crystal  space group  case  method  remark  result
Ga2AlAs3  P3m1  biaxially strained by +3.6% in the (0001) plane  GFN1-xTB (tight binding)  -  ΔE vs. the undeformed cell 21.84 meV atom⁻¹; average in-plane stress (tensile positive) 3.930 GPa
AlB4N5  Imm2  biaxially strained by -1% in the (001) plane  GFN1-xTB (tight binding)  -  ΔE vs. the undeformed cell 2.579 meV atom⁻¹; average in-plane stress (tensile positive) -6.086 GPa
MgInBr2Cl  P4/mmm  +2% axial strain in the [110] direction  LAK  -  ΔE vs. the undeformed cell 1.238 meV atom⁻¹; uniaxial stress σ (positive in tension) 0.748 GPa
ordered Sn0.25Si0.75  P3m1  -2% axial strain in the [0001] direction  MS2  -  ΔE vs. the undeformed cell 5.347 meV atom⁻¹; uniaxial stress σ (positive in tension) -3.669 GPa
germanium ditelluride (GeTe2)  Pbcn  +6.75% shear deformation between [100] and [001]  HSE06  -  ΔE vs. the undeformed cell 10.67 meV atom⁻¹; shearing stress 1.673 GPa
ScAl2N3  I-4m2  uniaxially strained by +2% along [001], zero transverse strain  PBEsol  -  ΔE vs. the undeformed cell 3.480 meV atom⁻¹; uniaxial stress σ (positive in tension) 4.878 GPa
GeAs2Te4  R-3m  -3.6% axial strain in the [1-100] direction  rVV10  -  ΔE vs. the undeformed cell 7.875 meV atom⁻¹; uniaxial stress σ (positive in tension) -2.380 GPa
Pd2Ni  I4/mmm  +1% axial strain in the [001] direction  SevenNet-l3i5 (machine-learned potential)  doubtful: it relaxed to a cell whose proportions differ from the given one's by over 8%  ΔE vs. the undeformed cell 0.313 meV atom⁻¹; uniaxial stress σ (positive in tension) 0.707 GPa
IrAg2CuAl4  P3m1  +0.8% axial strain in the [11-20] direction  PET-MAD-S 1.6 (machine-learned potential)  -  ΔE vs. the undeformed cell 0.453 meV atom⁻¹; uniaxial stress σ (positive in tension) 1.143 GPa
PdPbF6  R-3  biaxially strained by +2% in the (0001) plane  PET-MAD-S 1.6+D3(BJ) (machine-learned potential)  -  ΔE vs. the undeformed cell 1.399 meV atom⁻¹; average in-plane stress (tensile positive) 0.679 GPa
r-BN  R3m  -1% uniaxial strain along [11-20]  LDA  -  ΔE vs. the undeformed cell 2.372 meV atom⁻¹; uniaxial stress σ (positive in tension) -9.001 GPa
AlB2N2P  I-4m2  -1.5% axial strain in the [001] direction  r2SCAN  -  ΔE vs. the undeformed cell 2.343 meV atom⁻¹; uniaxial stress σ (positive in tension) -5.102 GPa
YScInN3  P3m1  biaxially strained by -3% in the (0001) plane  PET-OMAD-S (machine-learned potential)  -  ΔE vs. the undeformed cell 29.35 meV atom⁻¹; average in-plane stress (tensile positive) -13.01 GPa
C40 molybdenum disilicide  -  biaxially strained by -2.4% in the (10-10) plane  r2SCAN  -  ΔE vs. the undeformed cell 26.56 meV atom⁻¹; average in-plane stress (tensile positive) -13.83 GPa
LiSc2TaO6  R3  biaxially strained by +0.75% in the (0001) plane  WC  -  ΔE vs. the undeformed cell 1.240 meV atom⁻¹; average in-plane stress (tensile positive) 2.308 GPa
BeSe  P4/nmm  -1% uniaxial strain along [100]  PET-OMAD-S+D3(BJ) (machine-learned potential)  -  ΔE vs. the undeformed cell 0.720 meV atom⁻¹; uniaxial stress σ (positive in tension) -1.380 GPa
Bi2OS2  P4/nmm  +4.5% shear deformation between [001] and [100]  r2SCAN+D3(BJ)+SOC  -  ΔE vs. the undeformed cell 1.608 meV atom⁻¹; shearing stress 0.588 GPa
ordered Ge0.5Si0.5O2  Cmmm  biaxially strained by +0.8% in the (010) plane  r2SCAN  -  ΔE vs. the undeformed cell 2.474 meV atom⁻¹; average in-plane stress (tensile positive) 6.389 GPa
α-strontium metasilicate  C2/c  biaxially strained by -0.8% in the (100) plane  rigid-ion Morse (force field)  -  ΔE vs. the undeformed cell 0.681 meV atom⁻¹; average in-plane stress (tensile positive) -0.888 GPa
YAl2  P6/mmm  +2% biaxial strain in the (0001) plane, other dimensions held  LDA  doubtful  ΔE vs. the undeformed cell 10.79 meV atom⁻¹
Hf2GaN  P63/mmc  +1.5% axial strain in the [1-100] direction  r2SCAN  -  ΔE vs. the undeformed cell 2.724 meV atom⁻¹; uniaxial stress σ (positive in tension) 3.789 GPa
Li3AgCl4  R3m  biaxially strained by +2% in the (0001) plane, cell otherwise fixed  BLYP  -  ΔE vs. the undeformed cell 2.660 meV atom⁻¹; average in-plane stress (tensile positive) 0.851 GPa
MgSc2Pd3  P4/mmm  +2.4% uniaxial strain along [110]  PBEsol  -  ΔE vs. the undeformed cell 3.962 meV atom⁻¹; uniaxial stress σ (positive in tension) 3.066 GPa
Ba3Lu4O9  R32  +1.8% shear deformation between [11-20] and [1-100]  r2SCAN  -  ΔE vs. the undeformed cell 1.014 meV atom⁻¹; shearing stress 1.118 GPa